First-principles data

Q: What does RPBE on r2SCAN geometries give for one impact of a neutral 8 eV He atom on clean (100)-oriented tungsten surface (incident along the normal, on a line that passes 0.77 Å from W at the top and 1.23 Å from W 1.5 Å below the top, slab at 0 K, at the moment of the greatest force on the projectile) (remark: not checked against measurements; one trajectory, not a mean)?
A: The P.E. w.r.t. the resting slab and a non-interacting projectile is 6.35 eV.